Within PBEsol ΔSCF on HSE06 geometries, an O atom (bonded to 1 O at 1.45 Å and 3 Hf at 2.19 to 2.27 Å; bonded to the added O; 3.0 Å into the amorphous HfO2 from the interface) at interstitial O (charge 0; 3.4 Å into the amorphous HfO2 from the interface) in a stack of amorphous HfO2 on amorphous SiO2 (remark: atoms' shifts narrowly missed their lab check; one small model of the interface) is found to have an O 1s core-electron binding energy shift (ΔCEBE), zeroed at the interior average of the amorphous HfO2 film without the defect of 2.62 eV, an initial-state component of the O 1s binding-energy shift, referenced to the average peak position inside the pristine a-HfO2 of 2.54 eV and a screening contribution to the O 1s binding-energy shift with respect to the average inside the a-HfO2 without the defect of 0.08 eV. Co replacing Y in rhombohedral yttrium oxide fluoride was studied in HSE06 (remark: a further charge may be stable; this method missed its lab check), where its most positive stable charge equals 1 e. Within r²SCAN on HSE06 geometries, the B–Si complex (B_Si–Si_N) in beta-trisilicon tetranitride (charge +1, spin 1/2, on the N site with 3 Si at a mean 1.73 Å, about C1 symmetry, nucleus: Si with 3 N at 1.70 to 1.73 Å and 1 Si at 2.21 Å, 2.21 Å from the atom with the most spin) (remark: the isotropic part lacks core polarization) is found to have a ²⁹Si a_iso of -24.8 MHz and an axial component b of the ²⁹Si hyperfine tensor (A∥ = a + 2b) of -3.35 MHz. A surface Rh atom (bonded to H and 9 Rh; level with the adsorbate-free surface's top heavy atom; one of 3 alike) beside the adsorbed product of the step Et* → CH2=CH2* + H* (earlier: Et is adsorbed alone) on bare Rh(111) (coverage 1.01 per nm²) was studied in r²SCAN ΔSCF on r²SCAN+rVV10 geometries (remark: the product may have lower forms), where its E_B(Rh 3d5/2) (E_F = 0, calibrated to one experimental line) equals 306.78 eV, its Rh 3d5/2 BE shift from the substrate signal equals -0.44 eV, its Rh 3d5/2 initial-state shift vs. the substrate line equals -0.49 eV and its relaxation contribution to the Rh 3d5/2 chemical shift with respect to the substrate peak equals 0.05 eV. Within RPBE//rev-vdW-DF2, HCHO on I/Mo(110) at an I precoverage of 6.2 atoms/nm² (1.12 nm² cell) (remark: the same calculation in rev-vdW-DF2 missed its lab check on clean surfaces) is found to have an adsorption energy, with more negative values meaning stronger binding of -0.32 eV and a ΔΔE_ads vs. clean surface (positive = weaker binding) of 1.25 eV. Within r²SCAN+rVV10 on rescaled r²SCAN geometries, one O atom captured by the N monovacancy in tetragonal Ti2CN [I4_1/amd, No. 141] (remark: not checked against measurements; the lowest interstitial has a host atom off its site, which may take a high barrier to reach; in the undisturbed crystal it would dissolve less, bind to vacancies much more strongly and perhaps move faster) is found to have a common logarithm of the vacancy content per matrix atom that puts half of the O in O–vacancy complexes at 100 °C of -78.0, a common logarithm of the vacancy content per matrix atom that puts half of the O in O–vacancy complexes at 400 °C of -43.1 and a common logarithm of the vacancy content per matrix atom that puts half of the O in O–vacancy complexes at 800 °C of -26.9. diffusion of the Si self-interstitial along the coincidence interface of Si-terminated CoSi2(111) with Ta-terminated WC-type TaN(0001) (matched at 7:12 surface cells, rotated by 10.9°, TaN strained by -2.2% and -2.2%) was studied in PBEsol (remark: the same calculation in r2SCAN missed its lab check; an idealized interface; may depend on the cell's width; the defect's lowest form includes an antisite, and might come apart), where its segregation energy relative to the same defect in bulk CoSi2 (negative = favourable) equals -0.61 eV. Within rev-vdW-DF2, the transition state for diffusion of O into the Ni-terminated δ-Ni2Si(100) surface (axes b < a < c, 1.9 O atoms/nm², between its most stable site on the surface and that up to 2.15 Å deep) is found to have a perpendicular height of oxygen measured from the outermost atoms of the clean surface of -1.89 Å, a minimum O–Si interatomic distance of 1.79 Å, a minimum O–Ni interatomic distance of 1.96 Å and a partial charge on O from Bader analysis of -1.30 e. A Zn atom (bonded to 4 O; 3.68 Å from the defect) at an O vacancy holding one H (charge -1; as H on metal; the missing O was bonded to 2 In and 2 Zn; nearest metals Zn at 1.8 Å, Zn at 2.0 Å, In at 2.3 Å, In at 2.7 Å and Zn at 3.4 Å) in a-InZnO (In:Zn = 1:5) was studied in HSE06 on r²SCAN geometries (remark: such values missed their lab check; a learned potential made the glass; it may ionize in a larger cell; metals trap two of the electrons, and in HSE06 such forms are almost never as stable as charge +1), where its QCC C_Q for Zn-67 equals 21.4 MHz. Within RPBE, Nb at the Ir(111)/TiN(111) coincidence interface with Ti-terminated TiN (one solute atom per 1.02 nm², matched at 16:13 surface cells, rotated by 13.9°, TiN strained by 0.8% and 0.8%) (remark: not checked against measurements; an idealized interface, with no sites tried inside the TiN) is found to have a min E_seg vs. substitutional solute in bulk Ir (E_seg < 0: segregation favored) of 0.15 eV. An O atom (neighbours Zn at 2.00 Å (which has 5 O), In at 2.09 Å (6 O), In at 2.12 Å (6 O); 2.66 Å from the defect) at an O vacancy (charge +2; the missing O was bonded to 4 In; nearest metals In at 2.0 Å, In at 2.5 Å, In at 2.9 Å, In at 3.0 Å and Zn at 3.2 Å) in a-InZnO (In:Zn = 5:1) (1 eV broadening, energy scale calibrated to ZnO's measured peak) was studied in r²SCAN with a full core hole (remark: not checked against measurements; a learned potential made the glass; includes a lasting rearrangement of the glass), where its O K-edge XAS peak cross-section (1st of 2 peaks) equals 0.88 Mb and its O K-edge absorption cross section at the 2nd of 2 peaks equals 0.68 Mb. Within DD-PBE0 on HSE06 geometries, the Ca–Si complex (Ca_Zr–Si_Zr) in monoclinic zirconium(IV) oxide [P2_1/c, No. 14] (charge -1, spin 1/2, about C1 symmetry, nucleus: Ca with 7 O at 2.19 to 2.61 Å, part of the defect, 4.69 Å from the atom with the most spin) (remark: this charge is never the stable one; the isotropic part lacks core polarization) is found to have an a_iso for calcium-43 of -1.17 MHz and an anisotropic ⁴³Ca hyperfine constant b (A∥ = a + 2b) of -0.59 MHz. Within r²SCAN+rVV10//rev-vdW-DF2, Cl on NbSi2(10-12), Si-terminated and precovered with 5.2 Cl adatoms/nm² (1.53 nm² cell) (remark: the same calculation in rev-vdW-DF2 missed its lab check on clean surfaces) is found to have an adsorption energy, with more negative values meaning stronger binding of -3.50 eV and a ΔΔE_ads vs. clean surface (positive = weaker binding) of 0.31 eV. Within HSE06, Ge on Mg's site in MgO [Fm-3m] (charge +1, spin 1/2, about Oh symmetry, nucleus: Ge with 6 O at 2.07 to 2.11 Å, part of the defect and with the most spin) (remark: this charge is never the stable one; the isotropic part lacks core polarization) is found to have a ⁷³Ge Fermi contact hyperfine interaction of -1511 MHz and a ⁷³Ge axial hyperfine parameter b (defined by A∥ = a + 2b) of 0.00 MHz. Within r²SCAN, a substrate-free layer, 0.8 nm thick, parallel to the (100) plane of tetragonal copper dialuminide [I4/mcm, No. 140] (8 atomic layers, both faces Al-terminated and cut 1.09 Å above the next Al layer, with 3.5 Cl atoms/nm² adsorbed in an ordered layer on the top face, 300 K, current along [001], by projection on atomic spheres) is found to have a layer-resolved ballistic conductance fraction (layer 6 from the top, Cu plane) of 21.7 %, a layer-resolved ballistic conductance fraction (layer 7 from the top, Al plane) of 9.5 % and a layer-resolved ballistic conductance fraction (layer 8 from the top, Al plane) of 8.5 %. the aqueous oxidation of the Si-H bond of SiH2(GeH3)-H (a cluster model of SiGe) by H2SO5 (3 further explicit waters, etchant at 1 mol/L, its parts already together, one-step oxidation) was studied in ωB97M-V/SMD//B3LYP-D4 (remark: this method missed its lab check; B3LYP-D4 and ωB97M-V disagree, so the saddle may be misplaced; probably too high, as this functional overestimates saddles with a long O-O bond), where its in vacuo electronic energy contribution to the free energy of activation at 25 °C equals 126.5 kJ mol⁻¹, its continuum solvation correction ΔΔG_solv to the free-energy barrier at 25 °C equals -12.6 kJ mol⁻¹, its zero-point correction to the Gibbs free energy barrier at 25 °C equals -11.2 kJ mol⁻¹, its ΔH‡_thermal (25 °C, excl. ZPE) equals 3.8 kJ mol⁻¹ and its −TΔS contribution to ΔG‡ at 25 °C equals 39.3 kJ mol⁻¹.